First-principles data

NbCrCSi (space group R3m), -2.4% biaxial strain in the (0001) plane, other dimensions held by PBEsol → net magnetization 0.00 μ_B/atom